We ran HSE06 with independent particles on Ga2SrAs2 (#10) (wavelength: 589) and found that its optical absorption coefficient at 589 nm (HSE06 bands) is 6.15 per μm and its HSE06 high-frequency dielectric constant in the independent-particle approximation is 10.59.
When WSc2O6 (#136) (wavelength: 589) is calculated with HSE06 with independent particles, the optical absorption coefficient at 589 nm (HSE06 bands) is 0 per μm, the HSE06 high-frequency dielectric constant in the independent-particle approximation is 4.52 and the Abbe number from the HSE06 band structure is 23.9.
We ran HSE06 with independent particles on BiYCaSrO6 (#2) (wavelength: 589) and found that its optical absorption coefficient at 589 nm (HSE06 bands) is 0 per μm, its HSE06 high-frequency dielectric constant in the independent-particle approximation is 3.76 and its Abbe number from the HSE06 band structure is 25.8.
Experimentally, KTaO3 (Pm-3m) has an electronic permittivity of 4.592. When cubic potassium tantalate (wavelength: 589) is calculated with HSE06 with independent particles, the optical absorption coefficient at 589 nm (HSE06 bands) is 0 per μm, the HSE06 high-frequency dielectric constant in the independent-particle approximation is 4.21 and the Abbe number from the HSE06 band structure is 23.7.